compound; space group; system; theory; remark; result
NbVF6; I4/mmm; -; PBEsol; -; "electronic DOS in a window of about ±0.4 eV centered on the Fermi energy 0.522 states/eV per atom; Voigt–Reuss–Hill shear modulus 35.26 GPa; Young's modulus (Voigt–Reuss–Hill average) 94.44 GPa; highest spin magnetic moment among all atomic sites 1.983 μB; isotropic Poisson ratio (VRH) 0.339"
ZnPt2Si2; C2/m; -; PET-OMAD-S (machine-learned potential); without LO-TO splitting; maximum zone-center phonon frequency (no LO-TO splitting) 442 cm-1
Fe2CoGe; P4/mmm; -; BEEF-vdW; without LO-TO splitting; maximum zone-center phonon frequency (no LO-TO splitting) 282 cm-1
Zr4Cu3PdAl4; P2/m; -; HSE06; -; magnetic moment 0.37 μB per atom
TiMnCoSn; F-43m; -; LDA; -; "electronic DOS in a window of about ±0.2 eV centered on the Fermi energy 0.306 states/eV per atom; mean Fermi velocity ⟨vF⟩ 1.602 10⁵ m/s"
TaRu2Al; Fm-3m; on the lattice of TaCo2Al; HSE06; without LO-TO splitting; maximum zone-center phonon frequency (no LO-TO splitting) 365 cm-1
Co2HfGa; P4/mmm; (001)-plane biaxial strain: +1.5%; HSE06; doubtful; energy difference ΔE with respect to the unstrained lattice 5.861 meV per atom
ZnHgO2; C2/c; -4.5% biaxial strain in the (001) plane, other dimensions held; DD-PBE0; -; theoretical band gap Eg 2.54 eV
Mg2HgZn3Te6; P3m1; same cell size and shape as Cd2HgZn3Te6; PBEsol; without LO-TO splitting; maximum zone-center phonon frequency (no LO-TO splitting) 280 cm-1
AuF2; Cmce; +2% uniaxial strain along [001]; HISS; -; theoretical band gap Eg 0.00 eV
Sn2Ge2S3Se; Cm; (001)-plane biaxial strain: +2%; HSE06; -; theoretical band gap Eg 0.20 eV
Ge2As2Te5; P-3m1; -2.25% [11-20] uniaxial strain; vdW-DF2; without LO-TO splitting; maximum zone-center phonon frequency (no LO-TO splitting) 172 cm-1
ordered Cd0.75Zn0.25S; P3m1; -; HISS; -; theoretical band gap Eg 2.82 eV
Ni3PdCd8; Pm-3m; -; MACE-MPA-0 (machine-learned potential); -; "longitudinal wave velocity of the polycrystalline aggregate 3.276 km s⁻¹; aggregate shear-wave velocity VS 1.433 km s⁻¹; ΘD (elastic) 175.6 K"
Al3As2Sb; P3m1; -; r²SCAN; -; theoretical band gap Eg 0.81 eV
Cu2AlTlSe4; I-4; -; HSE06; -; theoretical band gap Eg 0.71 eV